Task: estimate the PET-OMAD-S (machine-learned potential) result for Au2Al [No. 11].
Answer: volume 16.7 Å³ per atom

Task: estimate the HSE result for La2Ni2Sn [No. 71] (same cell size and shape as La2Pd2Sn).
Answer: density of states within about 0.2 eV of the Fermi level 0.272 states/eV per atom